{"formula": "orthorhombic Y2Ba2Te3SeH2", "sg": "Fmmm, orthorhombic", "xc": "DD-PBE0", "calculated energy band gap [eV]": 1.69}
{"formula": "In4BiSb3O8", "sg": "R-3m", "xc": "DFT-PBEsol", "mean atomic volume [A^3/atom]": 16.0}
{"formula": "orthorhombic Zn5Pd4Sr2", "sg": "Fmmm, orthorhombic", "case": "In replacing Zn (In_Zn) (site 3 of 3), site fraction 1/15", "xc": "DFT-r2SCAN", "lattice constant a [Å]": 5.516, "b [Å]": 9.842, "lattice parameter c [Å]": 16.05, "average distance from the impurity site to the 6 nearest atoms [Å]": 2.715, "relative change in volume per atom [%]": 1.575}
{"formula": "tetragonal Ga3CuBa", "sg": "I4mm, tetragonal", "case": "neutral Cu vacancy (V_Cu), 25-atom cell, chemical potentials of the pure elements", "xc": "DFT (LDA)", "remark": "doubtful: it includes the strain energy of another functional's geometry", "formation energy E_f [eV]": 0.73}
{"formula": "tetragonal Pt4Sr2Si3(100)", "sg": "I-4m2, tetragonal", "case": "thickness t = 4.1 Å", "xc": "DFT-r2SCAN", "surface energy [J m-2]": 1.11}
{"formula": "tetragonal ZnRh2Mo(110)", "sg": "P4/mmm, tetragonal", "case": "thickness t = 7.9 Å", "xc": "DFT-PBEsol", "calculated energy band gap [eV]": 0.00}
{"formula": "Ag2ZnIn2S5", "sg": "Cm", "case": "(010) surface, 6.0 Å film", "xc": "DFT-HSE06", "calculated energy band gap [eV]": 0.80}
{"formula": "tetragonal InAg3(100)", "sg": "I4/mmm, tetragonal", "case": "thickness t = 8.3 Å", "xc": "DFT-HSE06", "remark": "doubtful", "electronic density of states near the Fermi level (within about 0.2 eV) [states/eV per atom]": 0.260}
{"formula": "monoclinic Ni4PtFe2(010)", "sg": "Cm, monoclinic", "case": "thickness t = 3.9 Å", "xc": "DFT-r2SCAN", "electronic density of states near the Fermi level (within about 0.2 eV) [states/eV per atom]": 0.644, "spin polarisation of the electronic states near the Fermi level [%]": -54.72, "highest spin magnetic moment among all atomic sites [μ_B]": 3.289}
{"formula": "orthorhombic Ta3LaO9", "sg": "Pnma, orthorhombic", "case": "neutral Ta-on-La antisite (Ta_La), 52-site supercell", "xc": "MS0", "remark": "doubtful: the moment doesn't fit the electron count, so bands are partly filled on this k-mesh", "total magnetization of the cell [μ_B]": 1.081, "highest spin magnetic moment among all atomic sites [μ_B]": 0.705}
{"formula": "hexagonal AlZn7", "sg": "P-6m2, hexagonal", "case": "neutral Zn vacancy (V_Zn) (site 2 of 3), 48-site supercell", "xc": "DFT-PBEsol", "electronic density of states near the Fermi level (within about 0.4 eV) [states/eV per atom]": 0.244}
{"formula": "monoclinic BaLi2SiSTe3", "sg": "Cm, monoclinic", "xc": "PET-OMat-S (machine-learned potential)", "mean atomic volume [A^3/atom]": 30.1}
{"formula": "NbRb2O3F", "case": "(100)-oriented slab, ≈10 Å thick, Rb → Na substitution at the outermost Rb sites", "xc": "optB88-vdW", "VBM depth below vacuum [eV]": 5.02}
{"formula": "hexagonal Pt3U(0001)", "case": "thickness t = 9.9 Å", "xc": "DFT-PBEsol", "electronic density of states near the Fermi level (within about 0.2 eV) [states/eV per atom]": 1.762, "spin polarisation of the electronic states near the Fermi level [%]": 80.06, "highest spin magnetic moment among all atomic sites [μ_B]": 1.605}
{"formula": "monoclinic Zn2Cd3MgO6", "sg": "Pm, monoclinic", "case": "neutral O vacancy (V_O) (site 3 of 6), 24-atom cell, chemical potentials of the pure elements", "xc": "SevenNet-0 (machine-learned potential)", "formation energy E_f [eV]": 3.08}
{"formula": "tetragonal AuNiTi2(110)", "sg": "P4mm, tetragonal", "case": "thickness t = 6.7 Å", "xc": "DFT-HSE06", "remark": "doubtful: it includes the strain energy of another functional's geometry", "surface energy [J m-2]": 1.69}
{"formula": "tetragonal Al2Rh3W(101)", "sg": "P4/mmm, tetragonal", "case": "thickness t = 11.0 Å", "xc": "HSEsol", "remark": "doubtful: it includes the strain energy of another functional's geometry", "surface energy [J m-2]": 2.87}
{"formula": "monoclinic InMgCsAs2", "sg": "C2/m, monoclinic", "case": "neutral As vacancy (V_As) (5-fold site), 30-atom cell, chemical potentials of the pure elements", "xc": "PET-OMat-S (machine-learned potential)", "formation energy E_f [eV]": 2.13}
{"formula": "HfNiAl5", "sg": "P4/mmm", "case": "neutral Ni interstitial, 28-atom cell, from the pure elements", "xc": "PET-OMat-S (machine-learned potential)", "formation energy E_f [eV]": -0.77}
{"formula": "orthorhombic Zn3AgBa2Sb4", "sg": "C222, orthorhombic", "case": "Ge replacing Sb (Ge_Sb) (site 1 of 3), site fraction 1/12", "xc": "optB88-vdW", "remark": "doubtful", "electronic density of states near the Fermi level (within about 0.4 eV) [states/eV per atom]": 0.241}
{"formula": "trigonal Cu4Ag5(10-10)", "sg": "P31m, trigonal", "case": "thickness t = 4.1 Å", "xc": "DFT-r2SCAN", "remark": "doubtful", "electronic density of states near the Fermi level (within about 0.2 eV) [states/eV per atom]": 0.367}
{"formula": "tetragonal Li2O (lithium oxide)", "sg": "P4_2/mnm, tetragonal", "case": "(101) facet, thickness t = 10.0 Å", "xc": "rigid-ion Morse (force field)", "surface energy [J m-2]": 0.74}
{"formula": "orthorhombic Au3Y", "sg": "Pmmn, orthorhombic", "case": "Ga replacing Au (Ga_Au) (site 1 of 2), site fraction 1/24", "xc": "DFT-PBEsol", "electronic density of states near the Fermi level (within about 0.4 eV) [states/eV per atom]": 0.357}
{"formula": "Ti2Ni2CuAl5", "sg": "P4/mbm", "case": "(100) surface, 4.3 Å film", "xc": "HSE12", "remark": "doubtful: it includes the strain energy of another functional's geometry", "surface energy [J m-2]": 2.08}